| Compound | Symmetry | Functional | Result |
|---|---|---|---|
| KNaAuSb | Pmmn | r²SCAN+rVV10 | density 5.47 g/cm³; energy above competing phases 22 meV/atom; cohesive energy 2.69 eV/atom |
| CaAl$_3$(NO$_2$)F$_{12}$ | Cmcm | r²SCAN+rVV10 | density 2.44 g/cm³; energy above competing phases 24 meV/atom; cohesive energy 5.05 eV/atom |
| Tl3MoNF5 | P1 | r²SCAN+U | density 7.14 g/cm³; energy above competing phases 75 meV/atom |
| CaMo$_2$C$_3$ | P6$_3$/mmc | GGA-PBEsol | density 6.51 g/cm³; energy above competing phases 333 meV/atom; states at Fermi level 0.65 per eV per atom |